Si(100)-2×1 surface saturated with H–Si–Si–OH dimers, all oriented the same way within a row, Cl atom (bonded to Si of the surface) of reacted GeCl4 (split into Cl3Ge (on Si) and Cl (on Si)), adsorbed at a surface density of 0.85 × 10¹⁴ per cm² by r2SCAN ΔSCF on r2SCAN+rVV10 geometries (remark: its lab check passed, but had no case like this; the surface is metastable, as it has a lower form; includes a rearrangement of the slab; other products may be lower) → Cl 2p3/2 BE (vs. E_vac of the adsorbate-free surface, one-point calibration to experiment) 203.70 eV
the aqueous oxidation of the Si-Si bond of Si(OH)F-Si on an edge of a ten-atom cage cut from silicon and capped with H, as on a (100) face (a cluster model of silicon) by ClO⁻, 3 further explicit waters, etchant at 1 mol/L, multistep oxidation by ωB97M-V/C-PCM//B3LYP-D4 (remark: this method missed its lab check; the change with temperature is unreliable; rough, as its top isn't a saddle; only the oxidant's O transfer was searched, and its Cl transfer may be much faster) → log10 k (Eyring, per bond, k in s⁻¹, 80 °C, 1 M etchant) 7.8
GaP in F-43m, recoiling Ga atom, bonded to 4 P, 144-atom cell at 0 K, kicked about 3° off [100], 53° from pointing at a bonded neighbour, on a line that passes 1.8 Å from the P atom 4.2 Å ahead, one trajectory after a recoil of 18.8 eV by r2SCAN molecular dynamics → PKA kinetic energy at t = 59.41 fs 5.39 eV, PKA kinetic energy at t = 86.4 fs 0.07 eV, PKA kinetic energy at t = 132.57 fs 0.11 eV, PKA kinetic energy at t = 194.89 fs 0.02 eV, PKA kinetic energy at t = 294.03 fs 0.30 eV, PKA kinetic energy at t = 434.9 fs 0.05 eV
interstitial O in amorphous In-Ga oxide (In:Ga = 2:1), at a site where it rests at charge 0 as a peroxide ion, with O bonded to Ga at 2.07 Å, In at 2.31 Å, In at 2.55 Å, and O bonded to In at 2.14 Å, In at 2.19 Å, Fermi level at the conduction band minimum, against ½O2 by DD-PBE0 (remark: a learned potential made the glass; not checked against measurements, and a related check on crystals missed; a single hole may be bound too weakly; one site in one model) → E_f (q = -1) 0.20 eV